Calculations on LaTiAs2 in No. 166 with MACE-MPA-0 (machine-learned potential) yield a volume of 23 Å³ per atom.

Calculations on TaWMoP3 in R3 with LAK yield a volume of 15 Å³ per atom.